DFT results

At the HSEsol level, Ti2In (space group Cmcm, No. 63) (-0.75% (001) biaxial strain) shows a D(E) averaged from about 0.2 eV below to about 0.2 eV above E_F of 0.484 states/eV per atom, a strain energy of 1.878 meV atom⁻¹ and a direction-averaged in-plane stress σ_ip (positive for tension) of -2.318 GPa. According to r2SCAN-L, Hf2GeN (space group P63/mmc, No. 194) (-2.4% (0001) biaxial strain) has a D(E) averaged from about 0.2 eV below to about 0.2 eV above E_F of 0.343 states/eV per atom, a strain energy of 11.45 meV atom⁻¹ and a direction-averaged in-plane stress σ_ip (positive for tension) of -5.043 GPa. At the PBEsol level, CaMg2Cd2 (space group I4/mmm) shows a D(E) averaged from about 0.2 eV below to about 0.2 eV above E_F of 0.559 states/eV per atom. According to PBEsol, B20 PtAl (space group P213) (+1.2% uniaxial strain along [111]) has a D(E) averaged from about 0.2 eV below to about 0.2 eV above E_F of 0.204 states/eV per atom, a strain energy of 1.330 meV atom⁻¹ and a uniaxial tensile stress (negative in compression) of 2.424 GPa. At the HSE06+D3(BJ) level, NbW2S4Te2 (space group Cm, No. 8) (at 1.5 GPa) shows a D(E) averaged from about 0.2 eV below to about 0.2 eV above E_F of 0.315 states/eV per atom. According to SCAN, Ni3Ga2Al (space group P4/mmm, No. 123) has a D(E) averaged from about 0.2 eV below to about 0.2 eV above E_F of 0.412 states/eV per atom. According to AM05, Rh3PtGa2 (space group P2/m, No. 10) (+1% (001) biaxial strain) has a D(E) averaged from about 0.2 eV below to about 0.2 eV above E_F of 0.731 states/eV per atom. According to SCAN, RuPtP (space group F-43m, No. 216) has a D(E) averaged from about 0.2 eV below to about 0.2 eV above E_F of 0.311 states/eV per atom and a mean carrier speed at the Fermi energy of 9.368 10⁵ m/s.